Calculated properties

Task: estimate the PBEsol+SOC result for SnSi3 (P-4m2) (remark: without LO-TO splitting).
Answer: maximum zone-center phonon frequency (no LO-TO splitting) 453 cm^-1

Task: estimate the rVV10 result for TeCl3 (Cm) (at 4 GPa) (remark: without LO-TO splitting).
Answer: maximum zone-center phonon frequency (no LO-TO splitting) 306 cm^-1

Task: estimate the DFT-r2SCAN result for chalcopyrite LiInSe2 (remark: without LO-TO splitting).
Answer: maximum zone-center phonon frequency (no LO-TO splitting) 344 cm^-1

Task: estimate the DFT-PBEsol result for hexagonal TiPdGe (P-62m) (uniaxial [11-20] strain of -1%) (remark: without LO-TO splitting).
Answer: maximum zone-center phonon frequency (no LO-TO splitting) 269 cm^-1

Q: What does DFT-PBEsol give for rhombohedral Rb2PbSe2O8 (R-3m) (remark: without LO-TO splitting)?
A: The maximum zone-center phonon frequency (no LO-TO splitting) is 882 cm^-1.

Q: What does DFT-r2SCAN give for InFeB2O6 (R-3) (-2% uniaxial strain along [11-20]) (remark: not the ground state; without LO-TO splitting)?
A: The maximum zone-center phonon frequency (no LO-TO splitting) is 1248 cm^-1.

Q: What does DFT-PBEsol give for rhombohedral Sc2In2O (R-3m) (remark: without LO-TO splitting)?
A: The maximum zone-center phonon frequency (no LO-TO splitting) is 435 cm^-1.

Q: What does DFT-r2SCAN give for Sn2GeSi5 (R3m) (remark: without LO-TO splitting)?
A: The maximum zone-center phonon frequency (no LO-TO splitting) is 472 cm^-1.

Task: estimate the DFT-r2SCAN result for YIn2Te2S2 (Cm) (remark: without LO-TO splitting).
Answer: maximum zone-center phonon frequency (no LO-TO splitting) 240 cm^-1

Task: estimate the optB88-vdW result for trigonal TiSn2S3Se3 (P3m1) (remark: without LO-TO splitting).
Answer: maximum zone-center phonon frequency (no LO-TO splitting) 319 cm^-1

Q: What does rVV10 give for trigonal TiPtS3Te (P3m1) (remark: without LO-TO splitting)?
A: The maximum zone-center phonon frequency (no LO-TO splitting) is 335 cm^-1.

Q: What does r2SCAN+D3(BJ) give for KRbTl2O2 (Cm) (-2.4% biaxial strain in the (010) plane, other dimensions held) (remark: without LO-TO splitting)?
A: The maximum zone-center phonon frequency (no LO-TO splitting) is 388 cm^-1.

Task: estimate the DFT-r2SCAN result for orthorhombic NbGe2 (Fddd) (remark: without LO-TO splitting).
Answer: maximum zone-center phonon frequency (no LO-TO splitting) 277 cm^-1

Q: What does PET-OMat-S (machine-learned potential) give for Ta2W4Ti (R-3m) (remark: without LO-TO splitting)?
A: The maximum zone-center phonon frequency (no LO-TO splitting) is 256 cm^-1.

Task: estimate the DFT-r2SCAN result for PdAuCu2 (R3m) (remark: without LO-TO splitting).
Answer: maximum zone-center phonon frequency (no LO-TO splitting) 247 cm^-1

Q: What does r2SCAN+D3(BJ) give for orthorhombic Mg2GaPN4 (Pmn21) (+1.6% biaxial (001) strain at constant perpendicular cell length) (remark: without LO-TO splitting)?
A: The maximum zone-center phonon frequency (no LO-TO splitting) is 925 cm^-1.